{"formula": "AuCu₉Sn₂", "sg": "P3m1", "xc": "PBE", "remark": "doubtful", "DOS near EF (about ±0.4 eV) [states/eV per atom]": 0.330}
{"formula": "NbO₂", "sg": "C2/m", "xc": "optB88-vdW", "remark": "doubtful: the average over energy may be far from the value at the Fermi level itself, and can even change the other way", "DOS near EF (about ±0.4 eV) [states/eV per atom]": 0.314}
{"formula": "MnFe₂Ni₉", "sg": "Cmmm", "case": "at 6 GPa", "xc": "PBEsol", "DOS near EF (about ±0.4 eV) [states/eV per atom]": 0.829, "DOS spin polarization near EF [%]": -30.75, "highest spin magnetic moment among all atomic sites [μB]": 3.169}
{"formula": "Ba₃ZrPb₂O₉", "sg": "P4/mmm", "xc": "r²SCAN+rVV10", "remark": "doubtful", "DOS near EF (about ±0.4 eV) [states/eV per atom]": 0.049}
{"formula": "AlB₅N₄As₂", "sg": "Cm", "case": "keeping the AlB₅N₄P₂ lattice", "xc": "PBEsol", "DOS near EF (about ±0.4 eV) [states/eV per atom]": 0.146}
{"formula": "Cu₂ZnPbS₄", "sg": "Pmn2₁", "xc": "r2SCAN", "DOS near EF (about ±0.4 eV) [states/eV per atom]": 0.380, "relative energy vs. the I4̄ polymorph [meV/atom]": 8.79}
{"formula": "B2NP", "sg": "P3m1", "case": "at 3 GPa", "xc": "r²SCAN+D3(BJ)", "DOS near EF (about ±0.4 eV) [states/eV per atom]": 0.229}
{"formula": "Ga2NSb", "sg": "Pm", "xc": "LDA", "DOS near EF (about ±0.4 eV) [states/eV per atom]": 0.241}
{"formula": "Mn₂FePd₉", "sg": "P4/mmm", "case": "keeping the Mn₂FeNi₉ lattice", "xc": "r²SCAN+rVV10", "DOS near EF (about ±0.4 eV) [states/eV per atom]": 0.564, "DOS spin polarization near EF [%]": -0.73, "highest spin magnetic moment among all atomic sites [μB]": 3.729}
{"formula": "ScSe", "sg": "P-3m1", "case": "+2% biaxial strain in the (0001) plane, other dimensions held", "xc": "LDA", "DOS near EF (about ±0.4 eV) [states/eV per atom]": 0.485}
{"formula": "Sn₄S₂Se₃Te₃", "sg": "P3m1", "case": "keeping the Pt₄S₂Se₃Te₃ lattice", "xc": "r²SCAN+D3(BJ)", "DOS near EF (about ±0.4 eV) [states/eV per atom]": 0.270}
{"formula": "Ba3ZrTi2Se9", "sg": "P4mm", "xc": "PBE", "DOS near EF (about ±0.4 eV) [states/eV per atom]": 0.262}
{"formula": "spinel MnFe2O4", "sg": "Fd-3m", "observed": "ordered moment 4.6 μB (spinel, for Mn, 4.2 K, tetrahedral A site, neutron diffraction)", "xc": "LDA", "DOS near EF (about ±0.4 eV) [states/eV per atom]": 0.602, "DOS spin polarization near EF [%]": -20.81, "highest spin magnetic moment among all atomic sites [μB]": 3.687}
{"formula": "Ru4Ir3", "sg": "P3m1", "xc": "TPSS", "DOS near EF (about ±0.4 eV) [states/eV per atom]": 0.876}
{"formula": "Pb₃CdSn₂Te₆", "sg": "Amm2", "case": "(100) plane strained biaxially by -3%", "xc": "revTPSS", "remark": "doubtful", "DOS near EF (about ±0.4 eV) [states/eV per atom]": 0.104}
{"formula": "Ru₁₁Ni", "sg": "Pmm2", "xc": "r2SCAN", "DOS near EF (about ±0.4 eV) [states/eV per atom]": 0.877}